Computed values

aqueous [FeF(OH)(H2O)4]⁺, octahedral, sextet
functional: B3LYP-D4/C-PCM with 12 explicit outer waters
mean bond length ⟨Fe–F⟩: 1.902 angstrom
mean iron–oxygen distance for coordinated OH⁻: 1.908 angstrom
mean Fe–O(water) bond distance: 2.116 angstrom
H-bond count with outer waters (solute as donor): 9
number of hydrogen bonds donated to the solute by outer-shell water molecules: 3

[FeF₃(OH)(H₂O)₂]⁻ dissolved in water, octahedral, sextet
functional: B3LYP-D4/C-PCM with 12 explicit outer waters
mean bond length ⟨Fe–F⟩: 1.956 angstrom
mean iron–oxygen distance for coordinated OH⁻: 1.940 angstrom
mean Fe–O(water) bond distance: 2.141 angstrom
H-bond count with outer waters (solute as donor): 5
number of hydrogen bonds donated to the solute by outer-shell water molecules: 7

[FeF₃(H₂O)₃]⁻ dissolved in water, octahedral, quintet
functional: B3LYP-D4/C-PCM with 12 explicit outer waters
mean bond length ⟨Fe–F⟩: 2.066 angstrom
mean Fe–O(water) bond distance: 2.238 angstrom
H-bond count with outer waters (solute as donor): 6
number of hydrogen bonds donated to the solute by outer-shell water molecules: 8